First-principles data

Task: estimate the PBE+D3(BJ) result for iodine at the sulfur position (IS) in Al2SeS (P-6m2) (1 in 18).
Answer: total spin moment per cell 0.998 μB and maximum spin magnetic moment on a single atom 0.012 μB

Q: What does PBEsol give for a neutral zinc vacancy (VZn) (site 3 of 4) in MgZn4O5 (Cm) (30-atom cell)?
A: The total spin moment per cell is 1.928 μB and the maximum spin magnetic moment on a single atom is 0.225 μB.